Simulation summary

compound  space group  system  method  remark  result
tantalum diboride  P6/mmm, hexagonal  vacancy-assisted Pt migration, on Ta's site, paired with a vacancy of Ta  optB86b-vdW on r2SCAN geometries  not checked against measurements  binding energy of the solute–vacancy pair (positive values mean binding) 0.51 eV
GaAs(110) with one OH on each top Ga and one H on each top As  -  recoil ejection of AsH from the surface, kick along the outward normal to the group AsH as a whole, which has 3 As-Ga bonds to the surface and whose As lies 2.08 Å below the highest atom, 1.35 nm² cell at 0 K, one trajectory after a recoil of 8.669 eV  r2SCAN molecular dynamics  -  normal component of the AsH kinetic energy after 11.8 fs 7.90 eV; normal component of the AsH kinetic energy after 23.8 fs 6.38 eV; normal component of the AsH kinetic energy after 35.8 fs 4.86 eV; normal component of the AsH kinetic energy after 51.66 fs 3.54 eV; normal component of the AsH kinetic energy after 69.79 fs 2.26 eV; normal component of the AsH kinetic energy after 93.94 fs 1.47 eV
Ru substituting for Al at the Σ5 (310)[001] symmetric tilt grain boundary in θ-CuAl2  -  2.2 solute atoms per nm²  PBEsol + Landauer transport  the same calculation in r2SCAN missed its lab check on pure metals' clean boundaries; may include another fault beside the boundary; may not be converged  solute contribution to the specific grain boundary resistance 0.363 fΩ m²; resistance–area product (RA) 0.810 fΩ m²; mean reflection coefficient for electrons 43.6 %; G/A (Landauer) 0.5386 ×10¹⁵ S/m²
H/Si0.5Ge0.5(100)-(2×1) with two H per dimer, one on each atom  -  O atom (in C4H10AlO; bonded to C and Al) of the adsorbed product of the step Si-H* + AlMe2(OiPr) → Si-AlMe(OiPr)* + CH4, coverage 0.82 per nm²  PBEsol ΔSCF on r2SCAN+rVV10 geometries  not checked against measurements; one random arrangement of the alloy; the product may have lower forms  O 1s core-electron binding energy shift (ΔCEBE) from O bonded to both C and Al in an isolated (CH3)2AlOCH(CH3)2 molecule -1.08 eV
dinickel silicide  Pnma, orthorhombic  V solute, rich limits set by the pure elements or spontaneous vacancies, ignoring other compounds  optB86b-vdW on r2SCAN geometries  not checked against measurements  Ni-rich equilibrium activation enthalpy of interstitial diffusion, with its most stable site as the zero of energy 4.52 eV; Si-rich equilibrium activation enthalpy of interstitial diffusion, with its most stable site as the zero of energy 4.53 eV
cubic diindium trioxide  -  Hg_In, on the In site with 6 O neighbours at a mean 2.19 Å, net spin 0 μB at charge +1 and 1 μB at charge 0  HISS  -  offset ΔQ of the potential energy curve minima for charge states +1 and 0 2.19 amu^½ Å; max. atomic displacement, +1/0 0.19 angstrom
initially bare Si(111), with adatoms and rest atoms (2×2), after adsorbing 15.6 Br per nm²  -  reaction HBr(g) → Br(surface) + 1/2 H2(g), 1.53 nm² cell  RPBE//r2SCAN+rVV10  r2SCAN+rVV10 missed its lab check on metals; a rebuilt layer, which a real surface needn't reach  ΔEr averaged over coverage from 0 to this value -0.61 eV
three-coordinated Si defect (2 × Si, 1 × O neighbors) near the interface of Si(001) with HfO2  -  0.4 Å into the Si from interface 1, the upper (001) face of Si against HfO2, total charge 0, reaction: Si• + NH3 → Si-NH2 + H  r2SCAN  one path at one site in one model; the bonds that change differ from those named; the released atom ends up bonded, not free; the products have a lower arrangement; only H's modes are counted; not checked against measurements  ZPE(TS) − ZPE(initial state), H isotope -0.262 eV; ZPE correction to Ea,fwd with D in place of H -0.185 eV; ZPE correction to the reverse activation energy (H) -0.074 eV; ΔE_ZPE,rev (D) -0.052 eV; ZPE correction to the reaction energy (H) -0.188 eV; zero-point energy correction to the reaction energy, with deuterium -0.133 eV
gas-phase ion-pair formation e⁻ + Hf(NH2)2(NMe2) → Hf(NH2)2⁻ + NMe2⁺ (rearranged) + e⁻  -  -  ωB97M-V//ωB97X-D3(BJ)  not checked against measurements  thermodynamic threshold (T = 0 K) 9.41 eV
HfO2  Pca21  Si on Hf's site next to Ti on Hf's site, charge +1, spin 1/2, about C1 symmetry, nucleus: O with 1 Si at 1.83 Å and 2 Hf at 2.47 to 2.58 Å, with the most spin  HSE06  a lower, rearranged state exists; the electron may be partly the host's own  p contribution to the site's PAW-sphere spin magnetisation 0.617 electrons
dissociation of adsorbed SiHCl3 into adsorbed SiHCl2 and Cl on the Si-terminated (111) surface of C54-phase TiSi2 with 8.8 preadsorbed Si atoms per nm²  -  1.36 nm² cell  RPBE//rev-vdW-DF2  -  reverse activation barrier from the separately adsorbed products 1.52 eV; Ea,app (from the gas-phase reactant) 1.38 eV
amorphous HfF4  -  ligand transfer F* + HBr → Br* + HF, which hands Br to a top Hf atom (originally bonded to 6 F), 1.39 nm² cell  r2SCAN+rVV10  one site of one small amorphous model  product-state length of the new Br-Hf bond 2.46 angstrom
interfacial Mg at coincident Ru(0001)/TaN(0001) (WC type, Ta-terminated)  -  one solute atom per 1.01 nm², matched at 16:13 surface cells, rotated by 13.9°, TaN strained by 2.2% and 2.2%  r2SCAN  this method missed its lab check; an idealized interface, with no sites tried inside the TaN; the host has moments that may be an artifact; the conductor would break within itself first  Rice-Wang change in work of separation per solute atom, solute on the TaN fracture surface (negative if embrittling) -1.23 eV; W_sep(segregated) − W_sep(clean) per unit area, solute on the TaN fracture surface -0.19 J/m^2
dissociation of adsorbed CH3OH into adsorbed CH2OH and H on Rh(111) at an EtCp precoverage of 1.9 nm⁻²  -  1.57 nm² cell  rev-vdW-DF2  this method missed its lab check on clean surfaces' barriers  intrinsic activation energy of the surface step, from the adsorbed reactant 0.91 eV; reverse activation barrier from the separately adsorbed products 0.95 eV; Ea,app (from the gas-phase reactant) 0.31 eV
gas-phase dissociative ionization e⁻ + Co(CO)2(NO)(PMe3) → Co(CO)2(NO)⁺ + PMe3 + 2 e⁻  -  -  B2GP-PLYP-D3(BJ)//ωB97X-D3(BJ)  not checked against measurements  thermodynamic threshold (T = 0 K) 9.34 eV
cadmium(II) selenide  P6_3mc, hexagonal  wurtzite structure, in tension along [0001], other stresses relaxed  r2SCAN  -  true tensile stress at 15% strain 8.45 GPa; true tensile stress at 16.5% strain 8.61 GPa; true tensile stress at 17.5% strain 8.60 GPa; true tensile stress at 18.1% strain 8.35 GPa; true tensile stress at 18.8% strain 8.08 GPa; true tensile stress at 20% strain 7.23 GPa